DFT results

wurtzite GaN (space group P63mc), Ca on Ga's site next to Si on Ga's site, charge +1, spin 1/2, about C1 symmetry, nucleus: Ca with 4 N at 2.20 to 2.26 Å, part of the defect, 2.26 Å from the atom with the most spin by PBEsol on HSE06 geometries (remark: the isotropic part lacks core polarization) → a_iso for calcium-43 2.22 MHz, anisotropic ⁴³Ca hyperfine constant b (A∥ = a + 2b) -4.56 MHz
wurtzite AlN, complex formed by a Hf-on-Al substitution and a Ca-on-Al substitution (Hf_Al–Ca_Al), charge +1, spin 1/2, about C1 symmetry, nucleus: Ca with 5 N at 2.16 to 2.76 Å, part of the defect, 2.19 Å from the atom with the most spin by DD-PBE0 on HSE06 geometries (remark: the isotropic part lacks core polarization) → a_iso for calcium-43 -17.5 MHz, anisotropic ⁴³Ca hyperfine constant b (A∥ = a + 2b) -8.95 MHz